We ran N12 on trigonal In5AlAs3Bi3 (P3m1, no. 156) (-3% uniaxial strain along [11-20]) and found that its volume is 32 A^3/atom.

When In3Al4P7 (R3m) (+2.4% uniaxial strain along [1-100]) is calculated with GGA-PBEsol, the lowest zone-center optical phonon frequency (negative if imaginary) is 36.34 cm⁻¹, the mean electronic dielectric constant ε∞ is 9.381 and the polarization-averaged long-wavelength refractive index is 3.063.

When monoclinic PbCl2 (P21/m, no. 11) (+1.5% biaxial strain in the (100) plane, other dimensions held) is calculated with DSH (remark: doubtful: the k-points may have missed a band edge, or a crossing of bands), the computed direct band gap is 5.739 eV. In the lab, unstrained PbCl2 (orthorhombic, Pnma) shows a band gap of 4.86 eV (5 K, from n=1 and n=2 excitons, assumed hydrogenic, exciton series).

When tetragonal GaAl2As2Sb (I-4m2, no. 119) (+2.25% uniaxial strain along [100], other dimensions held) is calculated with DD-r²SCANH, the computed direct band gap is 1.515 eV.